DFT results

Ca2CrO4(IO3)2·H2O (P21/c)
functional: r2SCAN
main component Vzz of the EFG tensor at Cr: -2.12 ×10²¹ V/m²
asymmetry parameter of the electric field gradient at Cr: 0.35
modulus of the chromium nuclear quadrupole coupling e²Qq/h: 7.69 MHz
max. NQR freq. (Cr): 3.92 MHz

Ca8AgGa2 (C2/m)
functional: r2SCAN
width of the photon-energy range with hyperbolic dispersion: 0.00 eV
average interband ε₂ between 800 and 2500 nm: 34

monoclinic Ga₃PdMg₆ (P2₁/m)
functional: r2SCAN
formation energy per atom: -0.24 eV per atom

hexagonal Ru₃UB₂ (P6/mmm)
functional: r2SCAN
modulus of the boron nuclear quadrupole coupling e²Qq/h: 0.083 MHz
max. NQR freq. (B): 0.041 MHz

orthorhombic ZnCoSc (Pnma)
functional: r2SCAN
shortest Co–Zn distance: 2.47 Å
shortest Sc–Co distance: 2.65 Å

tetragonal Sn₂Al₂Sr (I4/mmm)
functional: r2SCAN
reflectivity at 450 nm: 61 %
reflectivity at 550 nm: 59 %
reflectivity at 633 nm: 53 %
reflectivity at 650 nm: 53 %

Ca3AgIn3 (C2/m)
functional: r2SCAN
number of 4d electrons per silver atom in filled states: 9.8
occupied Ag 4d band center relative to the Fermi level: -5.16 eV
number of 5s electrons per indium atom in filled states: 1.5
occupied In 5s band center relative to the Fermi level: -5.35 eV
number of 5p electrons per indium atom in filled states: 2.8
occupied In 5p band center relative to the Fermi level: -1.72 eV

orthorhombic CaC₂ (Immm)
functional: r2SCAN
main component Vzz of the EFG tensor at Ca: -1.38 ×10²¹ V/m²
asymmetry parameter of the electric field gradient at Ca: 0.59
modulus of the calcium nuclear quadrupole coupling e²Qq/h: 1.36 MHz
max. NQR freq. (Ca): 0.281 MHz
main component Vzz of the EFG tensor at C: -6.72 ×10²¹ V/m²
asymmetry parameter of the electric field gradient at C: 0.02

monoclinic BiSe₂ (C2/m)
functional: r2SCAN+rVV10
dE_g/dP: -82.1 meV/GPa
computed volume deformation potential of the band gap aV: 2.35 eV
computed volume deformation potential of the minimum direct band gap: 3.31 eV
bulk modulus (K): 28.7 GPa

orthorhombic Ga₂AgMg₅ (Pbam)
functional: r2SCAN
main component Vzz of the EFG tensor at Ag: -2.47 ×10²¹ V/m²
asymmetry parameter of the electric field gradient at Ag: 0.67
main component Vzz of the EFG tensor at Ga: 3.47 ×10²¹ V/m²
asymmetry parameter of the electric field gradient at Ga: 0.52
modulus of the gallium nuclear quadrupole coupling e²Qq/h: 14.4 MHz
max. NQR freq. (Ga): 7.49 MHz

orthorhombic W₃Al₂O₁₂
functional: r2SCAN
shear modulus G: 42.5 GPa
Young modulus: 101 GPa
Poisson's ratio (μ): 0.19
density: 5.06 g cm⁻³
bulk modulus (K): 52.3 GPa
universal elastic anisotropy index: 0.38
measured: density 5080 kg/m³

triclinic Rb₂GeO₂S (P1̄)
functional: r2SCAN
average volume per atom: 23.5 Å³/atom